Simulation summary

WC gives a neutral vacancy on the N sublattice (V(N)) (next to 4 Hf, 1 Nb and 1 Ti) in HfTiNbN3 (I4mm) (30-atom supercell, referenced to the pure elements) (remark: doubtful: it includes the strain energy of another functional's geometry) an E_f of 3.68 eV.

DFT (PBEsol) predicts that a neutral vacancy on the Nb sublattice (V(Nb)) in Nb2CN (P-3m1) (36-atom supercell, referenced to the pure elements) has an E_f of 4.14 eV.

PBEsol+D3(BJ)-ATM gives a neutral Rh-on-Mo antisite in MoRh (R-3m) (under -1% of biaxial strain in the (0001) plane ({111} on the underlying cubic axes), 32-atom cell, Mo-rich) an E_f of -0.37 eV.

DFT (PBEsol) predicts that a neutral Ga-on-P antisite (Ga(P)) (site 2 of 6) in InGa4AlP6 (P1) (24-atom supercell, referenced to the pure elements) (remark: doubtful) has an E_f of 2.53 eV.

rSCAN predicts that a neutral vacancy on the Mo sublattice (V(Mo)) in MoAlB MAB phase (30-atom supercell, referenced to the pure elements) (remark: doubtful: it includes the strain energy of another functional's geometry) has an E_f of 2.81 eV.

PBE+D3(BJ) gives a neutral S-on-Mo antisite (S(Mo)) in WMoS3Se (P3m1) (24-atom supercell, referenced to the pure elements) an E_f of 5.66 eV.

DFT (PBEsol) predicts that a neutral Sb-on-Ga antisite in zinc-blende GaSb (F-43m) (32-atom cell, Sb-rich) (remark: doubtful) has an E_f of 1.35 eV.

DFT (PBE) gives a neutral Bi vacancy in YbMg2Bi2 (P-3m1) (under -1.2% of biaxial strain in the (0001) plane, 30-atom cell, from the pure elements) (remark: doubtful) an E_f of 2.64 eV.

WC gives a neutral vacancy on the O sublattice (V(O)) (site 3 of 3) in HfZr3O8 (Immm) (24-atom supercell, referenced to the pure elements) (remark: doubtful: it includes the strain energy of another functional's geometry) an E_f of 6.93 eV.

PBE+D3(BJ) predicts that a neutral interstitial O atom (O(i)) in NbWSe3Te (P3m1) (24-atom supercell, referenced to the pure elements) has an E_f of -0.73 eV.

rev-vdW-DF2 predicts that a neutral interstitial H atom (H(i)) in WMoSe2Te2 (P3m1) (24-atom supercell, referenced to the pure elements) has an E_f of 0.82 eV.

rev-vdW-DF2 gives a neutral vacancy on the W sublattice (V(W)) (site 1 of 2) in WTe2 (Pmn21) (in the tellurium-rich limit, using a cell of 24 atoms) (remark: doubtful: it includes the strain energy of another functional's geometry) an E_f of 1.35 eV.

DFT (PBEsol) predicts that a neutral native Ta interstitial (Ta(i)) in Ba2LaTaO6 (C2/m) (30-atom supercell, referenced to the pure elements) has an E_f of 7.19 eV.

DFT (PBE) predicts that a neutral O vacancy (site 5 of 5) in TiWO5 (Pmc21) (28-atom cell, from the pure elements) (remark: doubtful) has an E_f of 4.36 eV.

PBE+rVV10L gives a neutral interstitial Li atom (Li(i)) in Ta2Br5Cl3 (Cm) (30-atom supercell, referenced to the pure elements) (remark: doubtful: it includes the strain energy of another functional's geometry) an E_f of -1.77 eV.

DFT (PBE) gives a neutral native Fe interstitial (Fe(i)) in Fe (I4/mmm) (32-atom supercell, referenced to the pure elements) (remark: doubtful) an E_f of 4.13 eV.

MACE-MPA-0 (machine-learned potential) predicts that a neutral Bi-on-Ga antisite (Bi(Ga)) (next to 3 Bi and 1 P) in InGa2P2Bi (P3m1) (24-atom supercell, referenced to the pure elements) has an E_f of 1.11 eV.

DFT (PBEsol) gives a neutral native Sn interstitial (Sn(i)) in SnSi2Ge3 (Cm) (36-atom supercell, referenced to the pure elements) an E_f of 3.25 eV.

MACE-MPA-0 (machine-learned potential) gives a neutral vacancy on the In sublattice (V(In)) in AgInSTe (R3m) (28-atom supercell, referenced to the pure elements) an E_f of 0.95 eV.

MACE-MPA-0 (machine-learned potential) predicts that a neutral vacancy on the Zn sublattice (V(Zn)) in Zn2Ga3AlO8 (R-3m) (28-atom supercell, referenced to the pure elements) has an E_f of 6.07 eV.

DFT (PBE) gives a neutral vacancy on the Al sublattice (V(Al)) in GaAlAsSb (R3m) (28-atom supercell, referenced to the pure elements) (remark: doubtful: it includes the strain energy of another functional's geometry) an E_f of 2.44 eV.

PET-OMat-S+D3(BJ) (machine-learned potential) gives a neutral Hg vacancy in Cd3HgTe4 (Pm) (32-atom cell, from the pure elements) an E_f of 1.50 eV.

DFT (PBE) predicts that a neutral vacancy on the Ge sublattice (V(Ge)) in PbGe (F-43m) (in the lead-rich limit, using a cell of 32 atoms) has an E_f of 1.18 eV.

PET-OMat-S (machine-learned potential) predicts that a neutral Si vacancy (site 4 of 7) in Ta2W2GeSi7 (Imm2) (24-atom cell, from the pure elements) has an E_f of 2.58 eV.

DFT (PBE) gives a neutral vacancy on the Sc sublattice (V(Sc)) (site 1 of 3) in Sc5InN6 (P2/m) (24-atom supercell, referenced to the pure elements) an E_f of 9.20 eV.

DFT (PBEsol) gives a neutral O vacancy (6-fold site) in Ca6HfO8 (Fm-3m) (30-atom cell, from the pure elements) an E_f of 7.07 eV.

DFT (PBEsol) predicts that a neutral vacancy on the Si sublattice (V(Si)) in Si2GeSn (P-4m2) (32-atom supercell, referenced to the pure elements) has an E_f of 1.80 eV.

DFT-LDA gives a neutral Ni-on-Ru antisite (Ni(Ru)) in RuNi (R-3m) (in the ruthenium-rich limit, using a cell of 32 atoms) an E_f of -0.70 eV.

SevenNet-l3i5+D3(BJ) (machine-learned potential) predicts that a neutral Y-on-Sc antisite in Y3Sc4InN8 (Pmmm) (32-atom cell, from the pure elements) has an E_f of 0.29 eV.

DFT (PBEsol) gives a neutral Cu vacancy in RuCuAl4 (P4/mmm) (24-atom cell, from the pure elements) an E_f of 1.10 eV.

DFT-LDA predicts that a neutral vacancy on the C sublattice (V(C)) (5-fold site) in rhombohedral Al4C3 (in the carbon-rich limit, using a cell of 28 atoms) has an E_f of 2.85 eV.

PBE+D3(BJ) predicts that a neutral interstitial Cu atom (Cu(i)) in chalcopyrite AgInSe2 (I-42d) (32-atom supercell, referenced to the pure elements) (remark: doubtful: it includes the strain energy of another functional's geometry) has an E_f of 1.45 eV.